crystal, system, method, remark, "binding energy of the Nb 3d5/2 photoemission line (zero at the Fermi level, calibrated using one measured line) [eV]"
(111) surface of iridium with 25% of its fcc hollows occupied by oxygen in a 2×2 superstructure, "Nb atom (bonded to 5 Cl, and to O of the surface) of intact adsorbed NbCl5, coverage 0.98 × 10¹⁴ cm⁻²", r²SCAN ΔSCF on r²SCAN+rVV10 geometries, "its lab check passed, but had no case like this; partly dissociated, with a bond stretched by over 18%; its calibration, in a metal, may not carry over; at best metastable, as a reacted form is lower; a bond of the surface opens; less sure for a transition metal in a compound", 205.46